Relaxed structures from a DFT study of an O vacancy in amorphous In-Ga-Zn oxide (In:Ga:Zn = 10:1:1)

They can include metastable forms and reference structures, such as a clean host or a free molecule. Learned potentials proposed many of the starting structures, and made any amorphous part.

A periodic cell (Ga6In60O104Zn6, charge +2), relaxed in r2SCAN:
176
Lattice="13.4252 0 0 0 13.4252 0 0 0 13.4252" pbc="T T T"
O 6.354 10.484 0.121
O 11.416 12.41 0.137
O 5.652 0.355 0.222
In 10.526 3.341 0.24
O 2.046 0.527 0.37
O 12.558 3.749 0.399
O 2.763 9.083 0.446
In 0.601 2.148 0.728
In 9.056 6.107 0.734
O 0.742 6.03 0.797
O 10.068 1.429 0.917
In 2.528 7.033 0.915
O 10.98 6.968 0.968
In 3.828 13.088 1.128
In 6.035 2.22 1.316
O 0.99 11.156 1.373
O 3.938 5.532 1.498
In 12.424 10.571 1.525
In 7.218 12.745 1.454
O 10.523 9.721 1.723
O 9.566 4.308 1.831
In 5.933 5.993 1.768
In 3.088 3.731 1.919
In 11.193 0.145 2.048
O 4.037 1.772 2.114
In 12.934 4.946 2.072
In 5.775 9.86 2.095
O 13.199 1.09 2.402
O 1.126 3.478 2.398
O 5.491 11.976 2.381
O 7.316 1.188 2.528
O 6.236 3.996 2.514
In 2.238 9.867 2.542
O 8.999 12.441 2.601
O 7.987 6.308 2.66
In 11.302 7.866 2.809
O 13.067 8.944 2.786
O 2.823 12.24 2.838
O 2.388 7.688 2.875
O 5.682 7.731 2.854
O 7.639 9.604 2.935
O 12.193 12.044 2.983
In 0.827 12.792 3.083
In 8.202 4.246 3.357
In 9.457 10.539 3.41
O 4.184 9.82 3.487
O 12.616 6.338 3.59
Ga 7.806 7.896 3.604
O 12.137 3.697 3.796
In 8.598 0.605 4.03
Ga 3.644 1.581 4.021
O 10.69 0.889 4.119
O 9.725 8.351 4.12
In 0.408 2.446 4.161
O 3.596 3.411 4.179
Zn 5.31 4.165 4.319
In 4.005 7.74 4.284
In 0.724 7.781 4.3
O 1.928 1.024 4.438
In 4.246 11.841 4.353
O 1.655 9.644 4.569
Zn 10.764 2.762 4.727
O 4.872 0.488 4.766
O 8.79 2.766 4.829
O 10.326 11.385 5.07
O 0.268 12.341 5.113
O 6.996 4.628 5.168
O 4.55 5.716 5.208
O 1.058 4.116 5.31
In 12.668 5.126 5.421
O 7.439 7.572 5.38
In 11.717 12.882 5.354
O 2.392 7.056 5.524
O 8.146 10.053 5.901
O 8.036 13.301 5.857
O 12.89 1.376 5.989
O 5.484 11.367 5.958
In 2.737 4.931 6.119
O 13.32 6.952 6.116
O 2.797 11.997 6.055
In 1.009 10.634 6.219
Ga 7.785 3.397 6.327
O 4.739 8.197 6.302
In 9.283 8.376 6.307
In 6.095 0.213 6.428
O 11.164 3.96 6.408
In 6.133 6.33 6.442
In 1.344 0.156 6.526
In 6.316 9.508 6.53
O 12.604 9.695 6.743
O 10.741 7 6.773
In 9.097 11.63 6.766
O 6.582 2.257 7.122
Ga 12.309 7.988 7.226
In 2.893 7.916 7.411
O 10.891 12.572 7.496
In 12.138 2.482 7.64
O 8.447 4.597 7.552
In 3.941 11.258 7.646
O 0.433 12 7.842
O 2.557 1.108 7.881
In 10.344 5.314 7.889
O 2.257 9.794 7.851
O 3.515 3.693 8.031
O 0.141 4.037 7.957
O 7.047 7.668 8.003
O 10.071 9.568 8.018
O 2.187 6.055 8.054
Zn 11.923 10.971 8.078
O 5.687 5.197 8.224
O 5.243 12.97 8.167
O 5.634 10.173 8.456
O 8.271 12.051 8.662
O 10.458 1.861 8.817
In 1.702 2.767 8.824
In 5.628 3.096 8.841
O 12.845 7.486 8.923
O 13.386 1.565 9.074
In 7.537 5.852 9.133
In 0.4 5.645 9.173
Zn 6.47 11.819 9.234
In 9.713 13.383 9.189
In 3.736 5.402 9.387
O 3.938 7.546 9.413
In 3.764 0.364 9.463
O 9.453 6.655 9.506
O 10.974 4.35 9.637
In 1.228 11.085 9.556
O 3.172 11.813 9.587
In 5.894 8.485 9.666
In 9.587 8.87 9.884
O 12.563 10.404 9.921
O 7.473 3.904 10.124
O 5.394 1.483 10.168
In 9.322 2.971 10.265
O 1.79 4.342 10.394
In 12.203 1.549 10.681
O 7.666 9.164 10.723
O 8.513 0.982 10.777
O 4.615 4.112 10.793
O 6.412 6.576 10.799
O 11.1 13.126 10.781
O 2.541 1.37 10.866
In 12.978 8.463 10.854
O 1.494 9.36 11.034
In 10.895 5.88 11.066
O 13.093 6.14 11.177
O 6.226 11.972 11.173
O 10.976 7.956 11.282
In 3.187 8.192 11.322
O 4.878 9.304 11.41
Zn 3.17 3.079 11.598
O 0.81 12.086 11.558
In 6.621 0.756 11.745
O 9.946 10.389 11.681
In 11.951 11.441 11.73
O 10.639 2.334 11.788
In 6.382 4.546 11.86
Ga 1.517 0.332 12.04
Zn 7.328 7.574 12.117
In 7.94 10.809 12.103
Ga 5.037 10.937 12.238
O 0.02 1.394 12.278
O 2.718 6.48 12.26
O 9.693 4.933 12.448
In 1.059 5.086 12.395
In 9.938 0.319 12.556
O 6.653 2.724 12.827
O 12.611 9.706 12.854
In 1.674 10.614 12.878
O 3.54 11.703 12.91
O 8.172 12.727 12.989
In 10.53 8.806 13.205
O 2.245 3.474 13.263
O 6.927 5.839 13.404
O 8.586 8.062 13.367

A periodic cell (Ga6In60O104Zn6, charge +2), relaxed in HSE06:
176
Lattice="13.4252 0 0 0 13.4252 0 0 0 13.4252" pbc="T T T"
O 6.945 5.865 0.018
O 6.328 10.38 0.09
O 11.351 12.44 0.095
O 5.582 0.43 0.32
In 10.469 3.337 0.26
O 2.135 0.588 0.373
O 12.49 3.685 0.464
O 2.712 9.136 0.501
In 0.546 2.118 0.728
In 9.051 6.125 0.735
O 0.824 5.907 0.794
O 10.038 1.422 0.915
O 10.968 6.987 0.94
In 2.504 7.089 0.906
In 3.821 12.999 1.117
In 6.008 2.284 1.399
O 3.936 5.572 1.44
O 0.976 11.193 1.356
In 12.436 10.546 1.512
In 7.192 12.81 1.497
In 2.998 3.796 1.568
O 10.522 9.725 1.702
O 9.504 4.327 1.828
In 5.928 6.032 1.789
In 11.175 0.133 2.022
In 12.958 4.904 2.062
In 5.816 9.859 2.101
O 4.037 2.124 2.313
O 5.491 11.953 2.343
O 13.187 1.063 2.398
O 1.167 3.437 2.368
In 2.248 9.906 2.52
O 7.277 1.215 2.576
O 6.254 4.067 2.575
O 8.984 12.477 2.584
O 8.001 6.366 2.687
O 13.052 8.906 2.717
O 5.644 7.801 2.753
In 11.293 7.859 2.773
O 2.807 12.256 2.834
O 2.382 7.715 2.861
O 12.167 12.025 2.938
O 7.664 9.63 2.999
In 0.8 12.774 3.085
In 8.211 4.325 3.405
In 9.495 10.584 3.356
O 12.597 6.326 3.524
O 4.181 9.865 3.483
Ga 7.909 7.933 3.659
O 12.114 3.672 3.765
In 8.611 0.647 4.013
O 10.687 0.875 4.113
In 0.38 2.441 4.14
O 9.788 8.382 4.141
Ga 3.611 1.696 4.179
In 0.714 7.813 4.24
In 4.029 7.82 4.231
Zn 5.319 4.152 4.325
O 1.897 1.053 4.442
In 4.21 11.851 4.37
O 1.559 9.71 4.493
O 4.831 0.465 4.745
Zn 10.779 2.737 4.756
O 8.805 2.804 4.828
O 3.778 3.316 4.986
O 4.612 5.852 4.967
O 10.284 11.412 5.049
O 0.228 12.345 5.101
O 1.012 4.188 5.156
O 7.015 4.64 5.226
In 12.619 5.136 5.342
O 7.526 7.555 5.413
In 11.69 12.885 5.376
O 2.404 7.153 5.47
In 2.727 5.042 5.792
O 7.977 13.299 5.779
O 12.834 1.388 5.999
O 13.328 6.932 6.023
O 8.148 10.034 6.025
O 5.451 11.354 5.972
O 2.768 11.983 6.05
In 1.014 10.614 6.221
Ga 7.803 3.39 6.348
O 4.774 8.184 6.279
In 9.354 8.412 6.331
In 6.062 0.217 6.394
O 11.193 3.989 6.418
In 6.122 6.336 6.392
In 1.298 0.136 6.497
In 6.306 9.517 6.578
O 12.604 9.672 6.707
In 9.038 11.706 6.72
O 10.784 7.011 6.833
O 6.684 2.187 7.161
Ga 12.39 7.961 7.19
In 2.954 7.843 7.4
O 10.858 12.543 7.478
O 8.473 4.54 7.611
In 12.131 2.497 7.671
In 3.919 11.266 7.651
O 2.447 1.092 7.845
O 2.443 5.809 7.844
O 2.303 9.732 7.805
O 0.413 11.957 7.821
O 0.21 3.983 7.942
In 10.335 5.313 7.897
O 6.981 7.623 8.015
O 10.117 9.533 8.077
Zn 11.869 10.906 8.065
O 5.225 13.012 8.149
O 5.698 5.096 8.151
O 5.608 10.176 8.482
O 8.229 12.125 8.613
O 3.734 3.235 8.744
O 10.394 1.858 8.755
O 13.138 7.517 8.829
In 1.683 2.712 8.895
In 5.806 2.954 8.916
O 13.322 1.596 9.142
In 0.538 5.632 9.064
In 7.506 5.819 9.115
Zn 6.443 11.851 9.245
In 9.706 13.384 9.181
In 3.754 0.46 9.394
In 3.863 5.259 9.384
O 3.922 7.446 9.376
O 9.426 6.631 9.512
O 3.126 11.894 9.526
O 10.953 4.342 9.629
In 1.208 11.132 9.557
In 5.888 8.461 9.662
In 9.55 8.832 9.898
O 12.562 10.41 9.93
In 9.338 2.947 10.242
O 7.466 3.866 10.158
O 5.419 1.416 10.298
O 1.78 4.44 10.346
O 7.648 9.166 10.719
O 8.517 0.972 10.813
O 2.503 1.359 10.845
In 12.197 1.504 10.76
O 6.447 6.565 10.782
In 12.99 8.451 10.775
O 11.07 13.114 10.772
O 1.479 9.375 11.012
O 4.595 4.311 11.12
In 10.898 5.865 11.059
O 13.074 6.15 11.097
O 11.002 7.956 11.231
In 3.144 8.173 11.193
O 6.231 11.926 11.199
O 4.819 9.272 11.355
Zn 3.24 3.041 11.511
O 0.829 12.084 11.569
O 9.911 10.381 11.701
In 11.908 11.43 11.729
In 6.631 0.739 11.842
O 10.63 2.337 11.792
In 6.443 4.533 11.94
Ga 1.556 0.317 12.064
Zn 7.324 7.577 12.112
In 7.918 10.796 12.13
Ga 5.027 10.876 12.22
O 0.012 1.298 12.331
In 1.078 5.149 12.299
O 2.628 6.595 12.276
O 9.708 4.947 12.46
In 9.886 0.322 12.552
O 6.711 2.718 12.926
O 12.586 9.726 12.856
In 1.655 10.601 12.867
O 3.542 11.668 12.893
O 8.098 12.747 13.018
O 2.139 3.444 13.11
In 10.542 8.799 13.176
O 8.613 8.059 13.334

A periodic cell (Ga6In60O104Zn6, charge +2), relaxed in r2SCAN:
176
Lattice="13.4252 0 0 0 13.4252 0 0 0 13.4252" pbc="T T T"
O 6.265 10.265 0.042
In 10.458 3.311 0.239
O 11.456 12.457 0.192
O 5.689 0.373 0.269
O 1.934 0.511 0.534
O 12.455 3.762 0.478
In 0.543 2.258 0.702
O 0.747 6.082 0.724
O 2.659 9.132 0.735
In 9.108 6.11 0.77
O 9.937 1.418 0.909
In 2.545 7.068 0.94
O 11.076 6.918 1.128
In 3.834 13.153 1.087
In 6.075 2.267 1.336
O 3.932 5.543 1.44
In 7.202 12.751 1.515
In 12.407 10.705 1.627
O 1.072 11.285 1.621
In 5.905 6.049 1.738
O 9.487 4.305 1.841
O 10.539 9.722 1.775
In 3.04 3.776 1.888
In 12.835 5.123 1.996
In 5.597 9.844 2.031
In 11.131 0.245 2.065
O 4.064 1.92 2.066
O 5.426 11.957 2.329
O 13.149 1.194 2.413
O 1.07 3.6 2.389
O 6.239 4.053 2.516
O 7.238 1.171 2.604
O 8.966 12.455 2.644
O 7.918 6.372 2.651
O 5.488 7.805 2.74
In 1.945 9.669 2.696
In 11.29 7.973 2.926
O 13.105 9.078 2.945
O 7.493 9.671 2.943
O 2.253 7.509 3.025
O 12.143 12.184 3.039
O 2.95 13.01 3.034
In 0.844 12.926 3.051
In 8.169 4.322 3.402
In 9.357 10.526 3.402
O 3.99 9.933 3.465
O 12.585 6.428 3.634
Ga 7.759 7.964 3.581
O 11.978 3.795 3.772
Ga 3.518 1.462 3.939
In 8.552 0.642 4.07
O 10.634 0.915 4.141
In 0.28 2.571 4.101
O 9.605 8.381 4.128
O 3.535 3.372 4.23
Zn 5.277 4.121 4.256
In 3.904 7.816 4.324
In 4.229 11.919 4.32
In 0.641 7.74 4.551
O 1.796 1.241 4.685
O 4.866 0.566 4.797
O 8.735 2.805 4.837
Zn 10.707 2.777 4.773
O 1.745 9.504 4.8
O 4.516 5.784 4.967
O 10.274 11.338 5.053
O 0.286 12.236 5.066
O 6.913 4.625 5.235
In 11.7 12.801 5.227
O 0.837 4.179 5.324
O 7.182 7.628 5.293
In 12.436 5.203 5.417
In 2.686 4.904 5.716
O 2.304 6.999 5.738
O 5.394 11.382 5.937
O 7.979 13.255 5.856
O 12.784 1.284 5.977
O 8.112 9.974 6.11
O 2.773 12.196 6.173
O 13.134 6.959 6.288
O 4.634 8.163 6.335
In 1.063 10.638 6.332
In 6.055 0.273 6.45
Ga 7.791 3.431 6.373
In 5.973 6.287 6.429
In 6.183 9.52 6.421
In 1.167 0.159 6.47
O 11.138 3.877 6.476
O 10.529 6.806 6.502
In 8.966 8.142 6.465
In 9.064 11.641 6.734
O 12.705 9.636 6.894
O 6.708 2.2 7.194
Ga 11.897 8.026 7.271
O 10.896 12.475 7.484
In 12.202 2.441 7.632
O 8.536 4.571 7.587
In 2.776 7.869 7.559
In 3.966 11.321 7.702
O 2.639 5.007 7.84
O 7.112 7.492 7.923
O 2.367 9.873 7.923
O 0.456 12.065 7.902
In 10.442 5.355 7.994
O 10.257 9.114 8.02
O 0.068 4.031 8.059
Zn 12.022 11.007 8.091
O 5.665 4.944 8.186
O 5.318 12.957 8.216
O 5.681 10.134 8.422
O 3.676 2.182 8.476
In 1.808 3.022 8.74
O 8.379 11.919 8.716
O 12.16 7.034 8.847
O 0.291 1.514 8.932
O 10.728 1.703 8.959
In 5.798 2.881 8.982
In 0.466 5.74 9.013
In 7.554 5.718 9.112
O 4.12 7.377 9.204
In 9.834 13.244 9.246
O 1.47 7.516 9.313
Zn 6.551 11.761 9.25
In 3.934 5.312 9.481
In 5.963 8.448 9.64
O 3.146 11.984 9.57
In 3.97 0.431 9.666
O 10.948 4.262 9.686
O 9.419 6.587 9.652
In 1.269 11.144 9.665
O 12.615 10.341 9.905
In 9.698 8.749 9.988
O 7.577 3.791 10.153
O 5.727 1.304 10.315
In 9.449 2.878 10.323
O 2.042 4.364 10.406
In 13.135 8.299 10.454
In 12.355 1.461 10.566
O 7.713 9.074 10.723
O 8.683 0.861 10.818
O 4.76 3.959 10.845
O 6.432 6.486 10.751
O 11.271 13.027 10.785
In 2.984 8.112 10.908
In 11.005 5.843 11.07
O 13.166 6.022 11.083
O 2.816 1.197 11.202
O 4.679 9.279 11.198
O 1.452 9.482 11.175
O 6.27 11.835 11.196
O 11.212 7.946 11.337
Zn 3.204 3.027 11.638
O 9.992 10.322 11.717
O 0.8 12.087 11.668
O 10.793 2.246 11.818
In 12.016 11.351 11.79
In 6.816 0.617 11.885
In 6.526 4.453 11.905
Zn 7.431 7.456 12.07
Ga 1.553 0.296 12.169
O 0.143 1.499 12.188
In 7.95 10.685 12.166
Ga 4.978 10.813 12.17
In 1.2 5.18 12.317
O 2.794 6.604 12.258
O 9.748 4.944 12.471
In 10.025 0.269 12.55
O 6.907 2.677 12.911
In 1.652 10.578 13.024
O 3.545 11.662 12.951
O 8.208 12.639 13.043
O 12.689 9.834 13.116
O 2.221 3.513 13.258
O 8.755 8.001 13.273
In 10.721 8.742 13.252
O 6.965 5.854 13.396

A periodic cell (Ga6In60O104Zn6, charge +2), relaxed in HSE06:
176
Lattice="13.4252 0 0 0 13.4252 0 0 0 13.4252" pbc="T T T"
O 6.279 10.249 0.057
O 11.441 12.505 0.159
O 5.673 0.369 0.275
In 10.479 3.331 0.256
O 1.97 0.512 0.51
O 12.47 3.717 0.534
In 0.565 2.225 0.691
O 0.804 6.029 0.746
O 2.576 9.105 0.734
In 9.11 6.123 0.762
O 9.963 1.438 0.913
In 2.575 7.057 0.959
O 11.054 6.962 1.082
In 3.833 13.117 1.082
In 6.068 2.263 1.347
O 3.946 5.513 1.419
In 7.18 12.754 1.504
In 12.429 10.69 1.637
O 1.079 11.28 1.639
In 5.912 6.061 1.74
O 10.561 9.745 1.743
In 3.053 3.76 1.834
O 9.478 4.331 1.837
In 11.175 0.264 2.036
In 12.931 5.055 2.025
O 4.072 1.939 2.08
In 5.635 9.82 2.073
O 5.43 11.927 2.32
O 13.183 1.166 2.408
O 1.115 3.541 2.384
O 6.252 4.061 2.512
O 7.243 1.168 2.588
O 5.32 7.801 2.623
O 8.917 12.428 2.627
O 7.906 6.389 2.674
In 1.95 9.654 2.696
In 11.337 7.95 2.875
O 13.117 9.059 2.918
O 2.247 7.496 3.038
O 7.497 9.608 3.025
O 12.129 12.181 3.014
O 2.951 13.016 3.022
In 0.849 12.901 3.057
In 8.168 4.331 3.395
In 9.38 10.519 3.359
O 3.977 9.939 3.478
O 12.61 6.387 3.591
Ga 7.935 7.94 3.678
O 12.021 3.75 3.788
Ga 3.522 1.472 3.947
In 8.562 0.621 4.034
O 10.633 0.907 4.119
In 0.314 2.546 4.107
O 9.713 8.413 4.079
Zn 5.283 4.13 4.245
O 3.555 3.361 4.271
In 3.899 7.805 4.313
In 4.212 11.919 4.309
In 0.643 7.722 4.535
O 1.802 1.222 4.696
O 4.849 0.55 4.801
O 8.743 2.823 4.826
Zn 10.711 2.768 4.775
O 1.694 9.501 4.79
O 4.527 5.797 4.963
O 10.204 11.394 5.025
O 0.248 12.224 5.052
O 6.922 4.63 5.234
In 11.676 12.796 5.211
O 0.878 4.183 5.28
O 7.249 7.619 5.347
In 12.486 5.169 5.399
In 2.714 4.901 5.712
O 2.295 6.992 5.762
O 7.941 13.278 5.814
O 5.367 11.38 5.921
O 12.787 1.28 6.006
O 13.053 6.973 6.208
O 8.105 9.96 6.245
O 2.743 12.171 6.151
O 4.656 8.151 6.309
In 1.034 10.618 6.334
In 1.145 0.122 6.444
In 6.043 0.299 6.444
Ga 7.793 3.437 6.367
In 5.99 6.286 6.416
In 6.156 9.547 6.39
O 11.166 3.896 6.477
O 10.452 6.864 6.592
In 9.024 11.69 6.715
In 8.874 8.146 6.754
O 12.679 9.634 6.908
O 6.701 2.213 7.19
Ga 11.876 8.023 7.266
O 10.864 12.473 7.476
In 12.222 2.461 7.649
O 8.537 4.557 7.604
In 2.785 7.873 7.559
In 3.944 11.327 7.68
O 2.703 4.944 7.811
O 2.364 9.864 7.897
O 0.452 12.06 7.889
O 0.097 4.065 8.024
In 10.433 5.342 7.984
O 7.11 7.474 7.969
O 10.259 9.152 8.133
Zn 11.98 10.997 8.101
O 5.696 4.948 8.18
O 5.291 12.956 8.184
O 5.656 10.127 8.409
O 3.679 2.184 8.489
In 1.824 3.046 8.718
O 8.336 12.032 8.678
O 12.2 7.059 8.847
O 0.278 1.58 8.976
O 10.732 1.726 8.96
In 5.805 2.879 8.983
In 0.447 5.719 9.081
In 7.561 5.702 9.142
O 4.12 7.373 9.198
Zn 6.527 11.765 9.241
In 9.829 13.277 9.238
O 1.483 7.484 9.312
In 3.955 5.31 9.443
O 3.115 12.008 9.523
In 3.971 0.434 9.646
In 5.951 8.459 9.647
O 10.944 4.291 9.684
O 9.415 6.599 9.669
In 1.256 11.163 9.662
O 12.621 10.371 9.92
In 9.694 8.754 10.069
O 7.588 3.791 10.18
O 5.74 1.283 10.289
In 9.466 2.894 10.333
O 2.044 4.389 10.381
In 13.135 8.325 10.412
In 12.35 1.461 10.587
O 7.695 9.088 10.731
O 8.687 0.891 10.839
O 4.763 3.966 10.816
O 6.425 6.484 10.752
O 11.255 13.039 10.774
In 2.975 8.102 10.901
In 11.003 5.86 11.075
O 13.16 6.001 11.108
O 1.452 9.477 11.147
O 2.833 1.183 11.191
O 4.669 9.259 11.206
O 6.255 11.816 11.2
O 11.243 7.958 11.345
Zn 3.201 3.022 11.605
O 9.973 10.323 11.74
O 0.814 12.083 11.666
O 10.801 2.266 11.823
In 12.004 11.379 11.796
In 6.802 0.635 11.887
In 6.504 4.461 11.907
Zn 7.394 7.467 12.085
Ga 1.571 0.289 12.155
O 0.15 1.473 12.192
In 7.934 10.704 12.171
Ga 4.982 10.784 12.191
In 1.23 5.196 12.315
O 2.795 6.623 12.27
O 9.786 4.951 12.486
In 10.006 0.298 12.552
O 6.828 2.682 12.908
In 1.626 10.558 13.015
O 3.54 11.615 12.969
O 8.185 12.662 13.031
O 12.695 9.883 13.113
O 2.218 3.505 13.228
O 8.761 7.989 13.245
In 10.715 8.755 13.251
O 6.961 5.846 13.4
